{"compound": "Swarts reagent (SbF3)", "space_group": "Ama2", "method": "r2SCAN+rVV10", "share of Sb s in the valence edge [%]": 34}